First-principles data

tetragonal CCrN4V4 (I4mm, no. 107) was studied in DFT-PBEsol, where its density of electronic states g(E) within roughly 0.2 eV on either side of the Fermi level equals 0.642 states/eV per atom, its spin polarization near the Fermi level equals -6.61 % and its largest single-site spin moment (m_max) equals 1.987 μ_B. Within HISS, C4H6Cl10Ge4 (P-1) is found to have a calculated minimum direct band gap of 6.011 eV. thoreaulite (O6SnTa2) (-2% uniaxial deformation along [010]) was studied in MS0, where its calculated energy gap equals 2.31 eV. tetragonal Ni3PtY4 (P4/mmm, no. 123) was studied in DFT-HSE06, where its density of electronic states g(E) within roughly 0.2 eV on either side of the Fermi level equals 0.407 states/eV per atom.